DFT results

| crystal | case | method | remark | Arrhenius activation energy referenced to the adsorbed state at 250 °C [eV] | decadic logarithm of the rate coefficient in s⁻¹ for reaction out of the adsorbed state at 250 °C | log10 of the reactive sticking probability at 250 °C |
|---|---|---|---|---|---|---|
| clean W(110) | reaction HfCp(NMe2)3 → C11H22HfN3* + H* (by C-H scission; HfCp(NMe2)3 = (cyclopentadienyl)tris(dimethylamido)hafnium) at a full inhibitor layer of trimethoxy(phenyl)silane (bound by SiPh(OMe)3 → SiC9H13O3* + ½ H2; 1.3 per nm²), 1.48 nm² cell, gas at 10 Pa | transition-state theory on optB88-vdW//r2SCAN+rVV10 | not checked against measurements; with estimated vibrations | 0.84 | 0.1 | -6.4 |